With HSE06@PBE, we obtain for a two-dimensional crystal of α-MgCl$_2$ (3 layers) a valence band maximum below the vacuum level of 9.1 eV.
Calculations on a neutral Ta vacancy in TiTaRu$_2$ in No. 123 (32-atom cell) with r2SCAN yield a density of states within about 0.4 eV of the Fermi energy of 0.412 states/eV per atom.
Calculations on a neutral As vacancy (next to 1 As, 2 Os and 1 Ru) in OsRuAs$_4$ in No. 10 (24-atom cell) with PBE (remark: doubtful) yield a cell spin magnetic moment of 0.238 Bohr magnetons and a maximum local spin moment of 0.030 Bohr magnetons.
Calculations on NiPt$_5$GeSi$_5$ in No. 6 with PBE yield an average distance d$_{avg}$ from Ni to the 6 nearest atoms of 2.460 angstrom and an average distance d$_{avg}$ from Pt to the 6 nearest atoms of 2.546 angstrom.
Calculations on EuVSe$_4$ in No. 141 with SevenNet-0 (machine-learned potential) yield an enthalpy of formation of -0.9 eV per atom.
Calculations on a (0 1 0) slab of MgZn$_2$Se$_3$ in No. 44 (18.3 Å film) with HSE06@PBE yield a calculated band gap of 2.9 eV.
As measured, HgO (Pnma) has a band gap of 2.2 eV. With HSE06@PBE, we obtain for montroydite (HgO) a calculated largest E$_g$ near the Fermi energy of 2.377 eV and a calculated electronic gap between occupied and empty levels of 2.377 eV.
Measurements on BeS (F-43m) find a band gap of 5.5 eV. Calculations on zinc-blende BeS in F-43m with SCAN yield a calculated band gap of 3.6 eV.
With PBE, we obtain for a (0 1 0) slab of ordered NiGe$_{0.5}$Si$_{0.5}$ in No. 11 (5.1 Å film) (remark: doubtful: it includes the strain energy of another functional's geometry) a surface energy γ of 1.6 J m-2.
Calculations on InGa$_3$SbP$_3$ in No. 160 with PBE (remark: doubtful: the gap is so narrow that the bands may be inverted) yield a hole conductivity effective mass (directional harmonic mean) of 0.264 mₑ.
Calculations on Co$_2$B in No. 140 with SevenNet-l3i5 (machine-learned potential) yield an enthalpy of formation of -0.3 eV per atom.
In experiments on Al2Cu (I4/mcm), the formation enthalpy is -40.2 kJ/mol (θ). With r2SCAN+D3(BJ), we obtain for C16 Al$_2$Cu (remark: doubtful: it includes the strain energy of another functional's geometry) an enthalpy of formation of -0.1 eV per atom.